With LDA, we obtain for ordered Si0.5Ge0.5(11-20) surface (P3m1) (4.0 Å layer with hydrogen surface passivation) (remark: doubtful: it includes the strain energy of another functional's geometry) an excess energy per unit surface area vs. the bulk and free H2 molecules of 0.169 J/m².
With SCAN, we obtain for the (001) surface of diamond cubic Si (Fd-3m) (4.1 Å film, hydrogen-capped) (remark: doubtful: it includes the strain energy of another functional's geometry) an excess energy per unit surface area vs. the bulk and free H2 molecules of 0.437 J/m².
With r²SCAN+D3(BJ), we obtain for the (0001) surface of 4H-Ge (P63/mmc) (6.6 Å film, hydrogen-capped) an excess energy per unit surface area vs. the bulk and free H2 molecules of 0.383 J/m².
With SCAN, we obtain for the (110) surface of 3C-SiC (F-43m) (9.2 Å film, hydrogen-capped) (remark: doubtful: it includes the strain energy of another functional's geometry) an excess energy per unit surface area vs. the bulk and free H2 molecules of -0.079 J/m².
With SevenNet-l3i5 (machine-learned potential), we obtain for the (010) surface of SiSn (Amm2) (8.4 Å film, hydrogen-capped) an excess energy per unit surface area vs. the bulk and free H2 molecules of 0.652 J/m².
With PET-OMat-S (machine-learned potential), we obtain for the (111) facet of cubic diamond (carbon) (6.2 Å layer with hydrogen surface passivation) an excess energy per unit surface area vs. the bulk and free H2 molecules of -1.006 J/m².